Task: estimate the DFT (LDA) result for a 2D sheet of MgCd2Cl6.
Answer: conduction band minimum below the vacuum level 4.21 eV

Task: estimate the DFT-PBEsol result for NiCuZnAl in F-43m.
Answer: bulk elastic modulus 153 GPa